Simulation summary

r2SCAN predicts that PtInSb (P4/nmm) has a density of states at the Fermi energy of 0.45 per eV per atom.
r2SCAN predicts that CoFeS3 (Cmc21) has a density of states at the Fermi energy of 0.25 per eV per atom.